According to HSE06, PbSn3Te4 [Pm-3m, no. 221] has a calculated Eg of 0.3 eV.

At the PBEsol level, NaO3Re [Pm-3m, no. 221] shows a calculated Eg of 0.0 eV.

According to HSE06, Bi2K4Rb [R-3m, no. 166] has a calculated Eg of 0.1 eV.

At the HSE06 level, Ag2F8InRh [P-1, no. 2] shows a calculated Eg of 3.0 eV.